DFT results

We ran optB88-vdW//rev-vdW-DF2 on CFCOH* dissociation to CFCO* + H* at the (211) surface of rhodium (remark: not checked against measurements) and found that its reaction energy (each species adsorbed separately) is -0.28 eV.

When the reaction Si-O + HCl → Si-Cl + H-O of one molecule with one Si-O bond in fluorinated silicate glass (SiOF) containing 7 at.% F (Si36F8O68 cell) (mean from a sample of 3 typical bonds) is calculated with PBE0-D3(BJ) on r2SCAN+rVV10 geometries (remark: the same calculation in r2SCAN+rVV10 missed its lab check on reaction energies; the glass is a bond-switching model; at some sites the attacked bond doesn't fully break), the reaction energy (from the free gas and the empty glass, negative if favourable) is 0.96 eV.

When the surface reaction AlBr(ads) + H(ads) → Al(ads) + HBr(ads) on Al-terminated Al3Ta(110) is calculated with RPBE//rev-vdW-DF2 (remark: this method puts whole depositions too far uphill; the surface itself rearranges), the reaction energy (each species adsorbed separately) is 0.91 eV.

We ran r2SCAN+rVV10//rev-vdW-DF2 on the reaction CH3CCHCCH3* → CH3CCHCCH2* + H* on Al-terminated RuAl(100) (remark: not checked against measurements) and found that its reaction energy (each species adsorbed separately) is 0.51 eV.

We ran r2SCAN+rVV10 on the reaction Mo(cht)(CO)3 → Mo(cht)(CO)2* + CO* (Mo(cht)(CO)3 = tricarbonyl(cycloheptatriene)molybdenum) at a full inhibitor layer of acetylacetone (enol) (bound by Hacac → C5H7O2* + ½ H2; 2.7 per nm²) on clean (110) facet of W (1.48 nm² periodic slab model) (remark: not checked against measurements; other bonds change too) and found that its reaction energy (from the separated reactants to the adsorbed products) is -0.70 eV.

We ran rev-vdW-DF2 on ring cleavage of surface-bound cyclo[C(CHC)CHCHCHCH] to give the open-chain species CHCHCHC(CH)CHC* on Ru(0001) (remark: not checked against measurements) and found that its reaction energy (each species adsorbed separately) is 0.29 eV.

We ran optB88-vdW//rev-vdW-DF2 on AlH(CH3)2F* dissociation to AlH(CH3)F* + CH3* on Al3Ti(110)-Al (remark: this method puts whole depositions too far uphill) and found that its reaction energy (each species adsorbed separately) is 0.06 eV.

When the reaction SiFI* → SiI* + F* on Si-terminated hexagonal MoSi2(10-11) is calculated with r2SCAN+rVV10//rev-vdW-DF2 (remark: not checked against measurements; the surface itself rearranges), the reaction energy (each species adsorbed separately) is -0.12 eV.

We ran rev-vdW-DF2//r2SCAN+rVV10 on the reaction [C2H3O2]* + WCl5 → Cl* + [C2H3O2]WCl4* at a full inhibitor layer of acetic acid (bound by AcOH + OH* → C2H3O2* + H2O; 5.4 per nm²) on a-Al2O3 slab with 7.2 surface OH per nm² (1.11 nm² periodic slab model) (remark: not checked against measurements; one patch of a glass that a learned potential made; other bonds change too; the reference layer relaxed to a lower form; the slab has a lower form) and found that its reaction energy (from the separated reactants to the adsorbed products) is -0.15 eV.

We ran r2SCAN+rVV10//rev-vdW-DF2 on CF3C(O)2CHC(O)CF2O* dissociation to CF3C(O)2CHC(O)CFO* + F* at the (111) surface of copper (remark: not checked against measurements) and found that its reaction energy (each species adsorbed separately) is -0.62 eV.

We ran r2SCAN+rVV10 on the reaction O-H* + SiH(NMe2)3 → O-SiH(NMe2)2* + HNMe2 (SiH(NMe2)3 = tris(dimethylamino)silane) at a full inhibitor layer of (dimethylamino)trimethylsilane (bound by SiMe3(NMe2) + H* → SiC3H9* + C2H7N; 2.8 per nm²), less one molecule per cell, on a-SiO2 slab with 4.1 surface OH per nm² (1.45 nm² periodic slab model) (remark: not checked against measurements; one patch of a glass that a learned potential made; the slab has a lower form) and found that its reaction energy (from the separated reactants to the separated products) is -0.89 eV.

When the reaction MoHF5* → MoF5* + H* on Mo(110) is calculated with rev-vdW-DF2 (remark: this method puts whole depositions too far uphill), the reaction energy (each species adsorbed separately) is -0.84 eV.